First-principles data

At the DFT-HSE06 level, AgTaS3 (Cmcm) shows a calculated band gap of 0.30 eV.
At the DFT-PBEsol level, trigonal MgBe<sub>2</sub>Al<sub>2</sub>N<sub>4</sub> (No. 164) shows a calculated least direct gap of 2.72 eV.
At the r²SCAN+rVV10 level, triclinic InTeF<sub>7</sub> (No. 2) shows a density of 4.49 g/cm³, an energy above competing phases of 37 meV/atom and a cohesive energy of 3.75 eV/atom.
At the DFT-r2SCAN level, ScVRe (Cmcm) shows a density of 9.24 g/cm³, an energy above competing phases of 81 meV/atom, a cohesive energy of 5.62 eV/atom and a states at Fermi level of 1.07 per eV per atom.
According to r²SCAN+U, LiNiMn2F7 (P-1) has a largest atomic moment of 4.17 μB, a magnetisation of 0.73 T and a lead of parallel spins over the best other order of -13 meV per magnetic atom.
According to r²SCAN+rVV10, Rb2Ti5O8N2 (Cm) has a net magnetic moment of 0.00 μB per atom.
According to DFT-HSE06, orthorhombic cesium metavanadate (No. 57) has a calculated least direct gap of 4.74 eV.
At the r²SCANh level, triclinic CoCr<sub>5</sub>O<sub>9</sub> (No. 2) shows a net magnetic moment of 0.00 μB per atom.
At the DFT-PBE level, orthorhombic TlCuZrS<sub>3</sub> (No. 63) shows a net magnetic moment of 0.00 μB per atom.
According to r²SCAN+rVV10, orthorhombic HgAu<sub>2</sub>SiSe<sub>4</sub> (No. 23) has a density of 7.80 g/cm³ and a cohesive energy of 3.22 eV/atom.
At the DFT-r2SCAN level, BeCrVO4 (Pnma) shows a density of 4.57 g/cm³, an energy above competing phases of 15 meV/atom and a cohesive energy of 5.99 eV/atom.
At the DFT-HSE06 level, rhombohedral BiSbTe<sub>2</sub>Se (No. 166) shows a calculated band gap of 0.44 eV.